Relaxed structures from a DFT study of interstitial Na at the Cd core of the Frank partial of interstitial type in CdTe (F-43m)

They can include metastable forms and reference structures, such as a clean host or a free molecule. Learned potentials proposed many of the starting structures, and made any amorphous part.

The defect in the dipole's cell (Cd312NaTe312, charge +2, net moment 1 μB), relaxed in r2SCAN:
625
Lattice="24.1519 -24.6526 0.0031 23.9229 24.6526 -0.1369 0 0 18.5481" pbc="T T T"
Cd 41.692 2.274 -0.082
Te 25.323 3.307 -0.06
Te 33.592 3.32 -0.079
Cd 28.033 4.228 -0.067
Cd 35.865 5.176 -0.103
Te 19.893 7.141 -0.065
Cd 22.62 8.006 -0.079
Cd 38.529 9.339 -0.131
Te 22.701 10.858 -0.093
Te 14.651 11.635 -0.055
Cd 17.428 12.181 -0.078
Cd 33.308 12.352 -0.122
Te 20.032 -15.72 -0.006
Te 27.93 -15.631 -0.026
Cd 30.622 -14.785 -0.024
Cd 22.665 -14.665 -0.023
Te 14.711 -12.486 0.013
Te 30.638 -11.967 -0.03
Te 22.655 -11.834 -0.022
Cd 33.407 -11.385 -0.032
Cd 17.284 -11.23 -0.01
Cd 25.323 -10.861 -0.031
Te 9.517 -9.466 0.005
Te 33.367 -8.527 -0.037
Te 17.375 -8.39 -0.008
Cd 12.058 -8.133 0.031
Te 25.353 -8.02 -0.035
Cd 36.145 -8.024 -0.044
Cd 19.955 -7.155 -0.024
Cd 28.053 -7.131 -0.041
Cd 6.769 -5.106 0.015
Te 36.089 -5.132 -0.036
Te 19.976 -4.296 -0.024
Te 28.11 -4.276 -0.043
Cd 30.847 -3.483 -0.05
Cd 22.65 -3.307 -0.032
Te 6.71 -2.287 0
Te 30.845 -0.581 -0.038
Te 22.632 -0.449 -0.039
Cd 17.062 0.321 -0.031
Cd 25.349 0.454 -0.033
Te 17.031 3.332 0.016
Cd 19.757 4.258 -0.04
Te 11.871 8.548 0.02
Cd 14.71 8.762 -0.034
Te 12.227 -5.31 0.054
Cd 11.828 5.79 0.291
Cd 37.811 2.007 1.047
Te 8.054 1.556 2.004
Te 43.141 -2.369 2.142
Cd 40.529 -1.44 2.118
Cd 13.667 -1.014 2.096
Te 40.252 -5.819 2.197
Cd 43.013 -5.183 2.187
Te 16.014 -4.665 2.239
Cd 8.051 -1.241 2.23
Te 35.039 -0.852 2.169
Te 40.316 1.356 2.2
Cd 5.35 2.385 2.178
Cd 45.484 2.395 2.186
Te 29.456 3.294 2.246
Te 12.873 4.106 2.231
Cd 32.133 4.286 2.217
Te 37.366 4.508 2.193
Cd 39.94 5.777 2.158
Te 24.007 7.077 2.236
Te 32.148 7.178 2.204
Cd 26.718 8.008 2.211
Cd 34.568 8.739 2.186
Te 26.761 10.855 2.208
Te 18.663 11.078 2.243
Te 34.704 11.57 2.198
Cd 21.396 11.852 2.229
Cd 29.431 11.865 2.19
Te 21.427 14.691 2.211
Te 29.479 14.721 2.187
Cd 24.122 15.586 2.201
Cd 16.103 16.006 2.222
Cd 32.052 15.965 2.195
Te 24.113 18.421 2.185
Cd 26.769 19.397 2.184
Cd 24.13 23.215 2.164
Te 24.182 -23.268 2.296
Te 29.189 -19.455 2.276
Te 21.357 -19.449 2.3
Cd 23.994 -18.431 2.295
Te 16.031 -16.066 2.314
Te 31.933 -15.762 2.282
Te 23.976 -15.607 2.3
Cd 18.632 -14.894 2.305
Cd 26.635 -14.639 2.288
Te 34.702 -12.369 2.311
Te 18.675 -12.065 2.304
Te 26.653 -11.809 2.289
Cd 13.311 -11.72 2.335
Cd 21.289 -10.925 2.293
Cd 29.354 -10.937 2.284
Te 37.447 -9.07 2.277
Te 21.33 -8.079 2.29
Te 29.39 -8.097 2.278
Cd 15.959 -7.52 2.281
Cd 32.14 -7.37 2.271
Cd 23.999 -7.084 2.286
Te 8.227 -5.859 2.31
Te 32.187 -4.487 2.268
Te 24.047 -4.233 2.278
Cd 34.969 -3.848 2.27
Cd 18.571 -3.39 2.296
Cd 26.75 -3.323 2.28
Te 2.839 -2.417 2.322
Te 18.516 -0.505 2.292
Te 26.783 -0.466 2.276
Cd 29.5 0.435 2.302
Cd 21.217 0.475 2.274
Te 21.18 3.337 2.277
Cd 23.913 4.226 2.262
Cd 15.659 4.591 2.259
Cd 7.687 6.082 2.277
Te 15.863 7.508 2.272
Cd 18.618 8.216 2.257
Cd 13.357 12.71 2.268
Te 13.439 -8.887 2.363
Cd 10.798 -4.587 2.367
Cd 10.549 9.457 2.372
Te 10.868 -1.749 2.452
Cd 37.11 -0.047 4.049
Te 39.061 -2.084 4.428
Cd 11.784 5.46 4.44
Cd 38.913 -4.893 4.515
Cd 44.399 -1.418 4.473
Te 3.99 1.433 4.488
Te 44.19 1.386 4.478
Cd 8.951 2.36 4.533
Te 33.566 3.351 4.542
Te 41.348 5.073 4.497
Te 28.082 7.083 4.546
Te 35.998 7.932 4.476
Cd 30.751 8.102 4.532
Cd 38.529 9.306 4.492
Te 22.709 10.858 4.546
Te 30.796 10.969 4.521
Cd 25.405 11.782 4.532
Cd 33.314 12.342 4.527
Te 25.447 14.627 4.518
Te 17.384 14.991 4.547
Cd 28.114 15.615 4.509
Cd 20.134 15.68 4.53
Te 20.135 18.506 4.512
Te 28.115 18.459 4.493
Cd 22.82 19.4 4.504
Te 22.861 22.234 4.482
Cd 25.5 -22.246 4.56
Te 25.278 -19.423 4.609
Cd 20.059 -18.529 4.631
Cd 27.921 -18.452 4.596
Te 20.014 -15.719 4.626
Te 27.934 -15.631 4.598
Cd 30.62 -14.775 4.581
Cd 22.647 -14.657 4.615
Te 14.719 -12.517 4.637
Te 30.644 -11.953 4.599
Te 22.652 -11.826 4.614
Cd 33.403 -11.328 4.622
Cd 17.276 -11.219 4.611
Cd 25.323 -10.852 4.607
Te 33.371 -8.477 4.599
Te 17.357 -8.375 4.596
Te 25.366 -8.01 4.604
Cd 36.148 -7.972 4.588
Cd 19.951 -7.172 4.607
Cd 28.068 -7.111 4.599
Cd 6.796 -5.074 4.604
Te 36.091 -5.071 4.603
Te 19.989 -4.312 4.593
Te 28.139 -4.255 4.594
Cd 14.695 -3.916 4.628
Cd 30.876 -3.44 4.588
Cd 22.659 -3.308 4.592
Te 6.824 -2.244 4.573
Cd 4.139 -1.385 4.615
Te 22.646 -0.451 4.581
Te 30.969 -0.542 4.587
Cd 17.108 0.414 4.615
Cd 33.669 0.44 4.577
Cd 25.362 0.454 4.587
Cd 41.534 2.285 4.605
Te 25.331 3.307 4.576
Te 16.985 3.37 4.578
Cd 28.041 4.232 4.564
Cd 19.738 4.259 4.587
Cd 35.857 5.101 4.572
Te 8.973 5.165 4.599
Te 19.9 7.142 4.577
Cd 22.633 8.004 4.563
Te 11.855 8.306 4.624
Cd 14.663 8.726 4.576
Te 14.618 11.595 4.588
Cd 17.397 12.151 4.561
Te 9.517 -9.475 4.656
Cd 12.038 -8.099 4.682
Te 14.583 -1.06 4.684
Te 12.141 -5.267 4.752
Te 11.697 1.767 4.931
Cd 11.542 -1.091 5.079
Cd 37.637 2.039 5.622
Cd 40.529 -1.385 6.722
Te 40.235 -5.81 6.849
Cd 42.994 -5.173 6.831
Te 43.124 -2.359 6.795
Te 7.66 1.398 6.803
Cd 45.528 2.376 6.753
Cd 39.935 5.792 6.818
Te 32.155 7.165 6.848
Cd 34.612 8.673 6.825
Te 34.721 11.514 6.827
Te 21.427 14.691 6.849
Te 29.47 14.718 6.835
Cd 24.122 15.588 6.834
Cd 32.031 15.982 6.825
Te 24.124 18.425 6.818
Cd 26.785 19.403 6.807
Cd 24.142 23.232 6.788
Te 24.244 -23.248 6.891
Te 29.198 -19.405 6.924
Cd 23.989 -18.436 6.926
Te 31.92 -15.716 6.912
Te 23.982 -15.611 6.923
Cd 18.62 -14.877 6.934
Cd 26.644 -14.649 6.919
Te 34.708 -12.404 6.916
Te 18.662 -12.048 6.935
Te 26.656 -11.816 6.921
Cd 21.283 -10.921 6.931
Cd 29.355 -10.944 6.918
Te 37.438 -9.058 6.904
Te 21.325 -8.075 6.927
Te 29.394 -8.101 6.915
Cd 15.987 -7.59 6.942
Cd 32.139 -7.352 6.917
Cd 23.996 -7.08 6.918
Te 16.098 -4.74 6.926
Te 32.184 -4.473 6.913
Te 24.041 -4.229 6.913
Cd 34.966 -3.817 6.939
Cd 18.615 -3.378 6.909
Cd 26.746 -3.321 6.908
Te 2.855 -2.408 6.915
Te 18.556 -0.5 6.91
Te 26.786 -0.466 6.9
Cd 29.515 0.422 6.892
Cd 21.243 0.479 6.895
Te 40.196 1.384 6.906
Cd 5.055 2.439 6.886
Te 21.174 3.341 6.902
Te 29.448 3.284 6.879
Cd 23.908 4.227 6.89
Cd 32.123 4.273 6.867
Te 37.366 4.512 6.892
Cd 7.71 6.144 6.907
Te 24.011 7.076 6.884
Te 15.839 7.492 6.909
Cd 26.721 8.005 6.883
Cd 18.611 8.214 6.893
Cd 10.554 9.4 6.912
Te 26.759 10.853 6.856
Te 18.655 11.075 6.883
Cd 21.392 11.849 6.863
Cd 29.427 11.862 6.851
Cd 13.352 12.723 6.904
Cd 16.096 16.013 6.865
Te 21.358 -19.464 6.951
Te 16.02 -16.053 6.955
Cd 13.318 -11.759 6.958
Te 13.454 -8.927 6.971
Te 8.166 -5.844 6.953
Cd 8.069 -1.412 6.957
Te 34.98 -0.826 6.958
Cd 15.916 4.541 6.968
Cd 10.693 -4.51 7.082
Te 12.985 4.717 7.095
Te 10.746 -1.74 7.599
Te 12.008 2.138 7.637
Cd 37.14 -0.082 8.714
Te 14.541 -0.895 8.817
Cd 9.21 2.524 8.803
Te 39.101 -2.07 9.076
Cd 44.39 -1.421 9.127
Te 44.276 1.389 9.085
Cd 41.647 2.305 9.147
Te 36.013 7.884 9.143
Cd 38.53 9.305 9.149
Cd 33.311 12.341 9.124
Cd 28.099 15.612 9.15
Te 20.14 18.528 9.149
Te 28.084 18.451 9.138
Cd 22.831 19.412 9.133
Te 22.865 22.245 9.108
Te 25.273 -19.412 9.245
Cd 27.916 -18.442 9.243
Te 20.026 -15.717 9.238
Te 27.935 -15.623 9.244
Cd 30.627 -14.774 9.247
Cd 22.661 -14.664 9.24
Te 30.645 -11.955 9.238
Te 22.655 -11.833 9.242
Cd 33.413 -11.366 9.236
Cd 25.324 -10.86 9.238
Te 33.372 -8.505 9.224
Te 25.357 -8.02 9.234
Cd 36.144 -7.977 9.225
Cd 19.952 -7.16 9.245
Cd 28.057 -7.13 9.233
Cd 38.885 -4.888 9.165
Te 19.974 -4.3 9.244
Te 28.113 -4.277 9.227
Cd 14.673 -3.737 9.153
Cd 30.844 -3.461 9.233
Cd 22.647 -3.309 9.23
Te 30.857 -0.572 9.241
Te 22.632 -0.451 9.221
Cd 17.063 0.319 9.237
Cd 25.35 0.451 9.209
Te 3.902 1.421 9.231
Te 25.324 3.304 9.209
Te 33.532 3.25 9.168
Cd 28.037 4.221 9.198
Cd 19.758 4.257 9.232
Cd 35.767 5.039 9.211
Te 41.315 5.087 9.171
Te 9.057 5.263 9.217
Te 19.894 7.14 9.211
Te 28.122 7.074 9.202
Cd 22.621 8.005 9.197
Cd 30.813 8.071 9.2
Cd 14.713 8.765 9.238
Te 22.701 10.857 9.184
Te 30.808 10.944 9.17
Te 14.653 11.64 9.217
Cd 25.394 11.783 9.172
Cd 17.429 12.193 9.204
Te 25.435 14.626 9.156
Te 17.393 15.032 9.195
Cd 20.146 15.703 9.166
Cd 25.422 -22.235 9.251
Cd 20.031 -18.525 9.268
Te 14.708 -12.514 9.287
Cd 17.277 -11.242 9.267
Te 9.519 -9.476 9.267
Te 17.373 -8.4 9.264
Cd 12.059 -8.14 9.285
Te 12.229 -5.317 9.317
Cd 6.766 -5.102 9.287
Te 36.075 -5.076 9.253
Te 6.705 -2.284 9.275
Cd 4.045 -1.398 9.264
Cd 33.571 0.263 9.292
Te 17.032 3.331 9.289
Te 11.874 8.552 9.293
Cd 11.83 5.794 9.565
Cd 37.763 2.068 10.376
Te 8.056 1.557 11.277
Te 43.084 -2.345 11.443
Cd 40.472 -1.383 11.435
Cd 13.674 -1.012 11.365
Cd 5.353 2.388 11.45
Cd 45.479 2.391 11.428
Te 34.712 11.585 11.448
Cd 24.12 23.216 11.441
Te 29.194 -19.452 11.546
Te 37.444 -9.057 11.537
Cd 15.959 -7.512 11.546
Cd 32.144 -7.375 11.542
Te 40.221 -5.761 11.509
Cd 42.993 -5.163 11.468
Te 16.012 -4.658 11.508
Te 32.184 -4.497 11.539
Te 24.025 -4.245 11.545
Cd 26.726 -3.345 11.539
Cd 8.056 -1.239 11.501
Te 26.728 -0.489 11.538
Cd 29.439 0.391 11.543
Cd 21.218 0.473 11.537
Te 40.311 1.405 11.452
Te 21.181 3.335 11.549
Te 29.424 3.257 11.526
Te 12.872 4.108 11.504
Cd 23.914 4.222 11.531
Cd 32.115 4.175 11.47
Cd 15.659 4.59 11.532
Cd 39.824 5.746 11.486
Cd 7.692 6.087 11.549
Te 24.002 7.073 11.516
Te 32.267 7.111 11.529
Te 15.861 7.508 11.545
Cd 26.708 8.008 11.504
Cd 18.614 8.217 11.53
Cd 34.749 8.754 11.521
Te 26.76 10.855 11.488
Te 18.662 11.079 11.519
Cd 21.394 11.855 11.503
Cd 29.428 11.871 11.481
Cd 13.359 12.721 11.535
Te 21.427 14.695 11.485
Te 29.48 14.725 11.464
Cd 24.12 15.592 11.475
Cd 32.053 15.968 11.453
Cd 16.093 16.055 11.512
Te 24.112 18.427 11.457
Cd 26.769 19.402 11.456
Te 24.179 -23.266 11.556
Te 21.366 -19.45 11.575
Cd 24.001 -18.429 11.567
Te 16.047 -16.08 11.583
Te 31.935 -15.757 11.553
Te 23.973 -15.605 11.566
Cd 18.642 -14.906 11.559
Cd 26.633 -14.642 11.558
Te 34.705 -12.362 11.579
Te 18.681 -12.072 11.573
Te 26.653 -11.813 11.558
Cd 13.308 -11.704 11.593
Cd 21.291 -10.93 11.559
Cd 29.355 -10.944 11.556
Te 13.436 -8.871 11.625
Te 21.323 -8.084 11.56
Te 29.392 -8.106 11.55
Cd 23.991 -7.095 11.552
Te 8.231 -5.856 11.576
Cd 10.805 -4.587 11.631
Cd 34.952 -3.748 11.558
Cd 18.572 -3.387 11.563
Te 2.83 -2.413 11.595
Te 35.1 -0.812 11.562
Te 18.516 -0.503 11.561
Te 37.191 4.512 11.636
Cd 10.551 9.463 11.643
Te 10.873 -1.748 11.718
Cd 33.433 0.065 13.727
Te 44.215 1.395 13.739
Cd 11.783 5.46 13.714
Cd 25.495 -22.247 13.825
Cd 38.863 -4.807 13.824
Te 6.83 -2.245 13.843
Te 38.96 -1.962 13.755
Cd 44.38 -1.414 13.759
Te 3.988 1.434 13.756
Cd 8.948 2.361 13.808
Cd 41.588 2.372 13.774
Te 33.41 2.976 13.83
Cd 28.032 4.231 13.838
Te 41.341 5.134 13.774
Na 34.465 5.792 13.842
Te 19.892 7.138 13.849
Te 28.107 7.081 13.819
Cd 22.621 8.004 13.835
Cd 30.79 8.071 13.799
Te 36.281 8.054 13.755
Cd 14.661 8.727 13.848
Cd 38.695 9.501 13.777
Te 22.706 10.857 13.818
Te 30.811 10.946 13.79
Cd 25.398 11.788 13.804
Cd 17.393 12.16 13.831
Cd 33.313 12.356 13.771
Te 25.449 14.632 13.788
Te 17.382 15.002 13.816
Cd 28.114 15.626 13.78
Cd 20.133 15.687 13.802
Te 20.134 18.513 13.779
Te 28.12 18.467 13.762
Cd 22.82 19.405 13.776
Te 22.845 22.24 13.757
Te 25.285 -19.424 13.878
Cd 20.072 -18.505 13.894
Cd 27.928 -18.455 13.868
Te 20.017 -15.702 13.897
Te 27.929 -15.635 13.87
Cd 30.617 -14.783 13.854
Cd 22.653 -14.66 13.886
Te 14.76 -12.369 13.914
Te 30.64 -11.963 13.872
Te 22.643 -11.832 13.886
Cd 33.4 -11.342 13.895
Cd 17.34 -11.157 13.885
Cd 25.314 -10.876 13.879
Te 9.515 -9.46 13.918
Te 33.367 -8.494 13.87
Te 17.369 -8.329 13.87
Cd 12.039 -8.089 13.948
Te 25.333 -8.039 13.876
Cd 36.144 -7.983 13.854
Cd 19.967 -7.152 13.88
Cd 28.034 -7.173 13.87
Cd 6.805 -5.075 13.875
Te 36.063 -5.089 13.853
Te 19.985 -4.298 13.867
Te 28.057 -4.325 13.866
Cd 14.697 -3.909 13.901
Cd 30.792 -3.577 13.853
Cd 22.657 -3.306 13.865
Cd 4.147 -1.384 13.881
Te 30.742 -0.696 13.873
Te 22.63 -0.451 13.855
Cd 17.113 0.414 13.888
Cd 25.341 0.452 13.858
Cd 36.391 2.787 13.878
Te 25.325 3.305 13.852
Te 16.985 3.37 13.851
Cd 19.739 4.255 13.859
Te 8.972 5.166 13.873
Te 11.854 8.307 13.896
Te 14.616 11.598 13.856
Te 12.142 -5.256 14.022
Te 14.585 -1.053 13.954
Cd 37.063 0.127 13.984
Te 11.693 1.766 14.202
Cd 11.541 -1.092 14.347
Cd 45.535 2.383 16.029
Te 37.194 4.731 15.967
Cd 34.751 8.774 15.986
Cd 24.155 23.233 16.05
Te 40.237 -5.79 16.103
Cd 43.004 -5.171 16.102
Te 43.098 -2.355 16.077
Cd 40.485 -1.413 16.056
Te 7.655 1.397 16.076
Te 40.398 1.394 16.115
Cd 39.872 5.797 16.077
Te 32.268 7.12 16.073
Cd 26.708 8.011 16.133
Te 26.759 10.858 16.122
Te 18.654 11.071 16.148
Te 34.709 11.6 16.098
Cd 21.39 11.847 16.134
Cd 29.427 11.872 16.099
Te 21.431 14.688 16.115
Te 29.473 14.725 16.101
Cd 24.124 15.588 16.105
Cd 16.091 16.029 16.129
Cd 32.039 15.98 16.099
Te 24.131 18.424 16.084
Cd 26.791 19.405 16.079
Te 24.25 -23.247 16.161
Te 21.367 -19.46 16.208
Te 29.196 -19.408 16.2
Cd 24 -18.439 16.196
Te 31.916 -15.72 16.187
Te 23.975 -15.616 16.201
Cd 18.654 -14.873 16.232
Cd 26.639 -14.663 16.196
Te 34.707 -12.41 16.192
Te 18.677 -12.043 16.215
Te 26.641 -11.833 16.198
Cd 13.314 -11.714 16.242
Cd 29.341 -10.977 16.195
Cd 21.294 -10.92 16.212
Te 37.439 -9.067 16.17
Te 21.321 -8.075 16.204
Te 29.365 -8.138 16.192
Cd 15.99 -7.572 16.222
Cd 32.113 -7.422 16.198
Cd 23.99 -7.087 16.197
Te 8.17 -5.845 16.228
Te 16.096 -4.725 16.204
Te 32.129 -4.553 16.184
Te 24.02 -4.238 16.192
Cd 34.908 -3.932 16.207
Cd 18.617 -3.371 16.189
Cd 26.725 -3.34 16.191
Te 2.866 -2.406 16.183
Cd 8.072 -1.412 16.23
Te 34.903 -0.984 16.19
Te 18.555 -0.495 16.188
Te 26.73 -0.484 16.186
Cd 29.442 0.401 16.196
Cd 21.244 0.48 16.179
Cd 5.048 2.436 16.16
Te 21.173 3.341 16.179
Te 29.426 3.263 16.159
Cd 23.906 4.226 16.168
Cd 32.113 4.184 16.176
Cd 15.914 4.54 16.242
Cd 7.708 6.14 16.183
Te 24.004 7.076 16.152
Te 15.834 7.491 16.182
Cd 18.606 8.211 16.165
Cd 10.551 9.395 16.187
Cd 13.352 12.715 16.177
Te 16.059 -16.037 16.254
Te 13.449 -8.886 16.252
Cd 10.698 -4.51 16.359
Te 12.983 4.714 16.369
Cd 37.719 2.049 16.635
Te 10.75 -1.738 16.869
Te 12.004 2.135 16.909
Te 14.54 -0.893 18.098
Cd 9.205 2.521 18.076
Cd 36.862 -0.25 18.221
Cd 38.902 -4.894 18.432
Cd 14.672 -3.734 18.436
Te 39.019 -2.073 18.372
Cd 44.429 -1.424 18.376
Cd 33.489 0.399 18.388
Te 44.325 1.384 18.376
Te 41.337 5.058 18.377
Te 28.118 7.08 18.437
Te 35.982 8.01 18.409
Cd 30.807 8.08 18.401
Te 30.807 10.95 18.412
Cd 25.395 11.783 18.44
Te 25.437 14.626 18.428
Te 17.398 15.018 18.444
Cd 28.102 15.612 18.42
Cd 20.151 15.692 18.435
Te 20.154 18.516 18.41
Te 28.086 18.451 18.412
Cd 22.842 19.404 18.402
Te 22.896 22.236 18.372
Cd 25.415 -22.24 18.532
Te 25.267 -19.417 18.523
Cd 20.042 -18.529 18.522
Cd 27.911 -18.449 18.52
Cd 4.049 -1.4 18.538
Te 3.898 1.418 18.507
Te 9.055 5.26 18.493
